DFT results

compound; symmetry; case; functional; remark; result
an isolated pair of neutral Ge and Cs atoms; -; lowest electronic state found, classical scattering by the repulsive part of the potential, by centre-of-mass energy; scalar-relativistic Hartree-Fock; not checked against measurements; "momentum transfer cross-section σmt at a collision energy of 100 eV 5.25 Å²; momentum transfer cross-section σmt at a collision energy of 300 eV 3.15 Å²; momentum transfer cross-section σmt at a collision energy of 1000 eV 1.73 Å²; momentum transfer cross-section σmt at a collision energy of 3000 eV 0.900 Å²"
wurtzite AlN; P63mc; C on Al's site, charge -2, spin 1/2, about Cs symmetry, nucleus: N with 1 C at 1.53 Å and 3 Al at 1.88 to 1.95 Å, 1.53 Å from the atom with the most spin, mean of 2 alike; HSE06 hybrid DFT; this charge is never the stable one; "isotropic hyperfine parameter A_iso of ¹⁴N 0.89 MHz; dipolar hyperfine coupling T of ¹⁴N (A∥ = A_iso + 2T) 3.24 MHz; CQ(¹⁴N) 2.81 MHz; electric field gradient asymmetry parameter 0.20; Voronoi spin population of the atom 0.059 electrons; PAW-sphere s spin population of the atom 0.001 electrons"
SiH4 adsorbed on Si-terminated C54-TiSi2(111) precovered with 8.8 Si per nm²; -; 1.36 nm² cell; RPBE//rev-vdW-DF2; "the same calculation in rev-vdW-DF2 missed its lab check on clean surfaces; a pose with a barely broken bond is lower; an adsorbed state may be short-lived"; adsorption energy relative to that on the clean surface (positive = destabilized) 0.03 eV
reaction W(N(CH3)2)2* + O* → W(CH3NCH2)(N(CH3)2)* + OH* on W(110); -; -; harmonic transition-state theory on r2SCAN+rVV10//rev-vdW-DF2; the same calculation in rev-vdW-DF2 missed its lab check on barriers; "base-10 logarithm of the per-site forward rate constant in s⁻¹ at 200 °C and unit coverages -5.8; base-10 logarithm of the per-site forward rate constant in s⁻¹ at 300 °C and unit coverages -2.6; base-10 logarithm of the per-site forward rate constant in s⁻¹ at 400 °C and unit coverages -0.3; log10 of the reverse rate constant in s⁻¹ at 300 °C, per site at unit coverages 1.4"
amorphous indium gallium zinc oxide with an atomic ratio of In:Ga:Zn = 5:1:3; -; "O atom (bonded to 1 In, 1 Ga and 1 Zn; 3.92 Å from the defect) at interstitial H (charge +1; as a hydroxyl; nearest metals Ga at 2.4 Å, Zn at 2.5 Å, Zn at 2.6 Å, Zn at 3.1 Å and Ga at 3.2 Å)"; r2SCAN meta-GGA; "not checked against measurements; a learned potential made the glass; includes a lasting rearrangement of the glass; without the cell's charged background, about 0.2 eV higher per unit of positive charge; with the core hole its sign may differ"; "initial-state O 1s core-level shift (CLS) from the mean O binding energy in the defect-free film -0.12 eV; O 1s BE shift (initial state only, same atom, defective minus pristine) 0.01 eV"
(Zn, Ti)-codoped w-GaN with Zn on 16.7% and Ti on 16.7% of cation sites; -; zero stress, one Ga32Zn8Ti8N48 special quasirandom structure (SQS); HSE06 hybrid DFT; not checked against measurements; "static dielectric constant perpendicular to c at fixed strain 11.02; clamped static relative permittivity along the c axis 12.81"
zinc-blende boron phosphide; -; C_B, neutral charge state with 1 unpaired electron; PBEsol (partly with r2SCAN force constants) + T-matrix and Boltzmann transport; "the same calculation in r2SCAN missed its lab check; leaves out scattering by the defect's spin or reorientation; from a small supercell, whose images affect the defect strongly; sensitive to a small gap between the defect's levels"; critical defect concentration for a 10% drop in κL at 300 K 8.4e+19 cm^-3
HNEtMe adsorbed on α-quartz SiO2(0001) with 9.7 geminal silanols per nm²; -; coverage 0.70 per nm², intact; RPBE-D3//r2SCAN+rVV10; "the same calculation in r2SCAN+rVV10 missed its lab check; at best metastable, as a reacted form is lower in r2SCAN+rVV10"; energy of adsorption, negative when adsorption is favorable -0.71 eV
TaPd2; Immm; r2SCAN structure, axes a < b < c; r2SCAN meta-GGA; -; ballistic conductance per unit area across the (111) plane 0.885 ×10¹⁵ S/m²
BCl3 on hydroxylated wurtzite ZnO (10-10) with 3.0 on-top OH, 3.0 bridging OH and 3.0 co-adsorbed H2O molecules per nm²; -; molecularly adsorbed at 0.75 per nm²; RPBE-D3//r2SCAN+rVV10; "not checked against measurements; at best metastable, as a reacted form is lower in r2SCAN+rVV10; a bond of the surface opens"; energy of adsorption, negative when adsorption is favorable -1.56 eV
interstitial H in amorphous In-Ga-O with an In/Ga atomic ratio of 2/1; -; 180-atom model no. 8; HISS + transition-state theory with r2SCAN prefactors; "a learned potential made the glass; the activation energy is too high, to judge by measurements"; "activation energy of the defect's diffusivity at charge +1, 100 to 400 °C 1.49 eV; lg(D0 / cm² s⁻¹), charge state +1, Arrhenius fit over 100–400 °C -0.8"
Hf(NEtMe)4 adsorbed on fluorinated α-Al2O3(0001), with 15.3 bridging F per nm²; -; molecularly adsorbed at 0.73 per nm²; RPBE-D3//r2SCAN+rVV10; not checked against measurements; energy of adsorption, negative when adsorption is favorable -0.77 eV
gas-phase reaction GeCpMe3 → GeMe3 + Cp; -; -; CCSD(T)//PBE0-D3(BJ); not checked against measurements; bond dissociation enthalpy, ΔH_298 281.4 kJ mol⁻¹
P42/nmc-phase Hf0.5Zr0.5O2 whose cation sites are 6.25% Mg and whose O sites are 3.12% vacant, the vacancies compensating the dopant; -; in-plane cell vectors of the polar phase's (001) plane scaled by -2% biaxial strain, own orientation of lowest energy, one special quasi-random Hf15Zr15Mg2O62 cell; r2SCAN+rVV10; the tetragonal cell is distorted, and is tetragonal only on average; "average transverse effective charge Z*T of Mg 2.25 e; average transverse effective charge Z*T of Hf 5.20 e; average transverse effective charge Z*T of Zr 5.32 e; average transverse effective charge Z*T of O -2.62 e"
gaseous Al(N(CH3)2)2(CH3O); -; 10 Pa in 100 Pa of N2; unimolecular rate theory on ωB97M(2)//PBE0-D3(BJ); the same calculation in ωB97M-V missed its lab check on main-group rates; "log10(k_tot/s⁻¹) for one-step unimolecular decomposition at 100 °C -12.6; log10(k_tot/s⁻¹) for one-step unimolecular decomposition at 200 °C -7.2; log10(k_tot/s⁻¹) for one-step unimolecular decomposition at 300 °C -3.7; log10(k_tot/s⁻¹) for one-step unimolecular decomposition at 400 °C -1.2; temperature where the summed rate of all one-step unimolecular decomposition channels equals 0.01 s⁻¹ 365 °C"
monoclinic zirconia; #14; (Si_Zr–O_i) defect complex, ground-state structure at each charge state q; HSE06 hybrid DFT; "it may have changed its form; not checked against measurements"; ΔE_form (-2% biaxial strain, (001) plane, q = 0) -160 meV